| crystal | symmetry | system | method | remark | result |
|---|---|---|---|---|---|
| Nb2B3 | Cmcm | (100) surface orientation, [001] transport direction, no grain boundaries, purely diffuse surface scattering | r²SCAN + a Boltzmann size-effect model | not checked against measurements; its bulk resistivity comes from a calculation that missed its lab check | ρ(295 K) of a square wire, w = h = 5 nm 23.7 μΩ-cm; ρ(295 K) of a square wire, w = h = 10 nm 16.1 μΩ-cm; ρ(295 K) of a square wire, w = h = 20 nm 12.3 μΩ-cm |
| non-crystalline In–Ga–Zn oxide with [In]:[Ga]:[Zn] = 3:2:1 | - | Zn atom (bonded to 4 O; 2.65 Å from the defect) at interstitial H (charge -1; as a hydroxyl; nearest metals Ga at 2.4 Å, Zn at 2.6 Å, In at 2.7 Å, Ga at 2.8 Å and In at 2.9 Å) | DFT (r2SCAN) | not checked against measurements; a learned potential made the glass; it may ionize in a larger cell; metals trap two of the electrons, and in HSE06 such forms are almost never as stable as charge +1; without the cell's charged background, about 0.2 eV higher per unit of positive charge; with the core hole its sign may differ | Zn 1s BE shift (initial state only) vs. mean Zn BE of the defect-free film 0.06 eV; ΔEB(Zn 1s, initial state) with respect to the same site in the defect-free cell 0.36 eV |
| 2-atom Ru cluster on the bare AlN(10-10) surface | - | lowest total energy among the structures sampled, no cluster-surface reaction | HSE06+D3(BJ)//r²SCAN+rVV10 | the same calculation in r2SCAN+rVV10 missed its lab check | energy released per atom when isolated adatoms aggregate into the cluster (positive if exothermic) 0.77 eV; ΔE for detaching one adatom to infinite separation on the surface 1.54 eV; cohesive energy per atom of the adsorbed cluster, including its bonding to the surface, vs. free atoms (positive = bound) 3.73 eV |
| beta-Ga2O3 | C2/m | N_O defect, O site with Ga coordination number 4 and average bond distance 2.01 Å, supercell moment 1 μB for charge 0, 0 μB for charge -1, metastable atomic arrangement for charge 0 | DD-r²SCAN | such barriers missed their lab check, and real ones can be far lower | classical barrier for electron capture at charge state 0 (configuration-coordinate diagram) 0.29 eV; Marcus barrier height for electron trapping at the defect with charge 0 0.35 eV |
| surface reaction CH3C(C)NCHC(ads) + O(ads) → CH2C(C)NCHC(ads) + OH(ads) on Ni(111) | - | - | rev-vdW-DF2 | this method missed its lab check | activation energy relative to the separately adsorbed reactants 1.22 eV |
| surface reaction SiClF3_ads → SiClF2_ads + F_ads on C54-type TiSi2(131) terminated by both Si and Ti atoms (axis convention a < b < c) | - | - | harmonic transition-state theory on RPBE//rev-vdW-DF2 | DFT didn't follow the whole path | lg(k_fwd/s⁻¹) at 200 °C 7.8; lg(k_fwd/s⁻¹) at 300 °C 8.6; lg(k_fwd/s⁻¹) at 400 °C 9.1; log10 of the reverse rate constant in s⁻¹ at 300 °C, per site at unit coverages -4.8; log10 of the fraction of gas-phase collisions with the surface that lead to reaction at 300 °C -7.7 |
| chlorinated monoclinic HfO2(-111) surface at a Cl coverage of 9.2 nm⁻² | - | reaction Hf* + 4 Cl* + HI(g) → Hf vacancy + HfCl3I(g) + HCl(g) at a top Hf atom (originally bonded to 4 O and 3 Cl), 1.31 nm² supercell | RPBE//r²SCAN+rVV10 | r2SCAN+rVV10 missed its lab check on which materials etch; includes the strain of a crowded layer; may include a rearrangement of the surface | overall reaction energy per removed atom -2.29 eV |
| gaseous ethoxytrimethylsilane (SiMe3(OEt)) | - | C atom (bonded to 3 H and C), isolated molecule | RPBE ΔSCF on r²SCAN+rVV10 geometries | - | C 1s core ionization energy (vacuum-level reference, calibrated using one measured peak) 290.47 eV; carbon 1s core-electron binding energy shift (ΔCEBE) from C bonded to 4 H in gaseous CH4 -0.37 eV |
| reaction Al(dmap)Cl2* → AlCl2* + dmap* on Al/Ni-terminated NiAl(110) | - | dmap: 1-dimethylamino-2-propoxide | harmonic transition-state theory on optB88-vdW//rev-vdW-DF2 | the same calculation in rev-vdW-DF2 missed its lab check on barriers; DFT didn't follow the whole path | log10 of the reverse rate constant in s⁻¹ at 300 °C, per site at unit coverages 9.0; log10 of the fraction of gas-phase collisions with the surface that lead to reaction at 300 °C -0.2 |
| reaction Ru(CH2CHCHCH2)(PhEt)* → Ru(CH2CHCHCH)(PhEt)* + H* on Ru(0001) | - | PhEt: ethylbenzene | r²SCAN+rVV10//rev-vdW-DF2 | this method puts whole depositions too far uphill | surface reaction energy ΔE, each adsorbate in its own cell -0.87 eV |
| gaseous AlMe2(StBu) | - | name: (tert-butanethiolato)dimethylaluminium | binary-encounter-Bethe (BEB) theory on Hartree-Fock orbitals with an ωB97M-V threshold | not checked against measurements | electron-impact TICS at 10 eV 0.290 Å²; electron-impact TICS at 12 eV 1.18 Å²; electron-impact TICS at 15 eV 3.34 Å²; electron-impact TICS at 20 eV 8.79 Å²; electron-impact TICS at 30 eV 16.3 Å²; electron-impact TICS at 50 eV 22.2 Å² |
| Ge | Fd-3m | under [100] uniaxial compressive stress | DFT (r2SCAN) | - | stiffness of the softest long-wavelength acoustic mode at 14% compressive strain 12.2 GPa |
| bond scission of adsorbed CH3CH that gives CH3C* and H* on iridium (111) | - | - | rev-vdW-DF2 | not checked against measurements | surface reaction energy ΔE, each adsorbate in its own cell -0.97 eV |
| diamond cubic Si | - | (C_Si–Sn_Si) defect complex, net charge 0 e | DFT (r2SCAN) | such values missed their lab check; one k-point can split like atoms by about 0.3 eV; the frozen core may make Si's shifts 10 to 20% too large | average change in silicon 2p binding energy from its perfect-crystal value for 3 atoms 2.5 Å from the defect center (initial-state approximation) 0.57 eV; average change in silicon 2p binding energy from its perfect-crystal value for 3 atoms 3.2 Å from the defect center (initial-state approximation) -0.05 eV; average change in silicon 2p binding energy from its perfect-crystal value for 6 atoms 3.9 Å from the defect center (initial-state approximation) 0.07 eV; average change in silicon 2p binding energy from its perfect-crystal value for 3 atoms 4.6 Å from the defect center (initial-state approximation) -0.02 eV |
| the aqueous cleavage of the Si-O bond of Si(OSiH3)2(SiH3)-OSiH3 (a cluster model of silicon's native oxide) by F⁻ | - | 3 further explicit waters, etchant at 1 mol/L, associative path | ωB97M-V/SMD//B3LYP-D4 | this method missed its lab check; in ωB97M-V/SMD it lies below a neighboring minimum, so is no barrier from that side | first transition-state free energy referenced to the reactants at infinite separation (silicon–fluorine bond formation, 25 °C) 35.5 kJ mol⁻¹ |
| initially bare Si0.5Ge0.5(100), with buckled dimers (p(2×2)), after adsorbing 4.9 F per nm² | - | 1.23 nm² supercell | r²SCAN+rVV10 | a rebuilt layer, which a real surface needn't reach; from a provisional projection; one random arrangement of the alloy | initial average ICOHP of the back bonds to germanium and silicon left intact by the modification, for surface silicon that binds 1 of the introduced fluorine atoms -5.58 eV; modified-surface average ICOHP of uncleaved back bonds to germanium and silicon, for surface silicon bound to 1 of the introduced fluorine atoms -5.32 eV |
| N-covered Cu(110) at a coverage of 5.6 N atoms/nm², starting from the clean surface | - | 0.72 nm² supercell | r²SCAN+rVV10 | a rebuilt layer, which a real surface needn't reach | mean QTAIM (Bader) atomic charge of added N bonded to 4 Cu -1.16 e; mean N-Cu bond distance for added N coordinated to 4 Cu 1.844 Å |
| perovskite SrSnO3 | - | (001) film at +2% biaxial strain, space group Pnma | DFT (LDA) | not checked against measurements | strain energy relative to the unstrained cell 44.1 meV per formula unit; in-plane stress (σxx + σyy)/2 (tensile positive) 5.6 GPa |
| clean surface of amorphous Al2O3 | - | reaction Al* + Hacac(g) → Al(acac)* + H* (on O) at a top Al atom (originally bonded to 3 O), 1.11 nm² supercell | RPBE//r²SCAN+rVV10 | not checked against measurements; one patch of a glass that a learned potential made | ΔE of ligand uptake -2.13 eV |
| gas-phase reaction B(vinyl)3 → BH(vinyl)2 + C2H2 | - | - | transition-state theory on ωB97M(2)//PBE0-D3(BJ) | not checked against measurements | log10 of the high-pressure-limit unimolecular rate constant k∞ in s⁻¹ at 200 °C -8.9; log10 of the high-pressure-limit unimolecular rate constant k∞ in s⁻¹ at 300 °C -4.7; log10 of the high-pressure-limit unimolecular rate constant k∞ in s⁻¹ at 400 °C -1.8 |
| (101) surface of α-cristobalite SiO2 with a single-silanol density of 4.9 nm⁻² | - | etch step (*O)SnF3 + HF(g) + H2O(g) → *OH + H2O(g) + SnF4(g) (HF breaking the last Sn-O back bond, with H2O as the proton's relay; once the site has reacted with 2 HF; Sn in place of the reacting Si atom; the site also has a dative bond to *OH), cell area 1.63 nm² | rev-vdW-DF2//r²SCAN+rVV10 | r2SCAN+rVV10 missed its lab check on barriers; a barrierless path may exist; a higher saddle may lie on the way; the saddle covers only a later part of the step | energy of the transition state with respect to the infinitely separated reactants -0.56 eV |
| H3PO4-aided reaction of Si(NH2)3-NHSiF3 (SiN cluster model) with liquid water to break the Si-N bond | - | explicit solvation by 3 further H2O, 1 mol dm⁻³ etchant, by an associative mechanism | r²SCAN-D4/SMD//B3LYP-D4 | this method missed its lab check | Gibbs free energy of the reactant complex relative to the separated reactants at 25 °C -10.4 kJ mol⁻¹; first transition-state free energy referenced to the reactants at infinite separation (silicon–oxygen bond formation, 25 °C) 9.7 kJ mol⁻¹; free-energy difference at 25 °C (first intermediate, an adduct, minus separated reactants) -18.6 kJ mol⁻¹; Gibbs free energy of the second intermediate (adduct) relative to the separated reactants at 25 °C -21.6 kJ mol⁻¹; Gibbs energy of the third reaction intermediate (adduct) minus the summed Gibbs energies of the individual reactants at 25 °C -53.9 kJ mol⁻¹; ΔG(separated reactants → adduct Int4) at 25 °C -14.4 kJ mol⁻¹ |
| the gas-phase dissociative electron attachment e⁻ + SiMeCl2 → SiCl2 + CH3⁻ | - | - | PBE0-D3(BJ)//ωB97X-D3(BJ) | not checked against measurements | thermochemical onset at 0 K 2.24 eV |
| Ni solute at the Σ5(210)[001] STGB in fcc Ag | - | Ag-site substitution at the site of greatest compression, GB area per solute 0.75 nm² | DFT (r2SCAN) | this method missed its lab check | E_seg relative to a substitutional site in bulk Ag (negative if bound) -0.29 eV |